Simulation summary

## samarium manganese silicide (SmMnSi) [P4/nmm]
DFT (r2SCAN) results
shear modulus: 59 GPa
Young's modulus: 143 GPa

## La3IrSi2 [Pnma]
DFT (r2SCAN) results
bulk modulus: 62 GPa

## lanthanum phosphide (La6P5) [C2/m]
r2SCAN+rVV10 results
volume: 29.6 Å³/atom

## NiSn(BO3)2 [R-3], (0001) surface
DFT (r2SCAN) results
surface energy: 1.13 J/m2